At the r²SCAN+rVV10 level, the reaction Sr* + 2 F* + C2H6(g) → Sr vacancy + SrF(C2H5)(g) + HF(g) at a top Sr atom (originally bonded to 7 F) on (111) surface of SrF₂ (lateral cell area of 1.29 nm²) (remark: this method missed its lab check on which materials etch) shows an overall reaction energy per atom removed of 9.69 eV.
At the transition-state theory on optB88-vdW//r²SCAN+rVV10 level, bis(ethylcyclopentadienyl)ruthenium adsorbed on a full inhibitor layer of acetic acid (bound by AcOH → C2H3O2* + ½ H2; 7.4 per nm²), less one molecule per cell, on clean (110) facet of W (cell footprint 1.48 nm², gas pressure set to 10 Pa) (remark: not checked against measurements; with estimated vibrations) shows a log10 of the equilibrium fractional coverage by the intact molecule, ignoring reactions (250 °C) of -10.0.
At the HISS level, a Si dangling bond (backed by two N and one O) with added OH near the interface of Si2N2O on Si(001) (3.5 Å into the a-Si₂N₂O from interface 1) (remark: one site in one model; shallow levels aren't counted; a lower structure may be missing) shows a stable charge across the gap of Si of 0.00 e.
At the rev-vdW-DF2 level, *MoO(C₆H₆) → *Mo(C₆H₆) + *O over Mo(111) shows a Mo-O distance in the transition state (breaking bond) of 3.56 Å, a magnitude of the transition state's imaginary frequency (rigid slab) of 101 cm-1, a net Bader charge on the adsorbate in the transition state of -1.69 e and a zero-point correction to the forward barrier of -0.03 eV.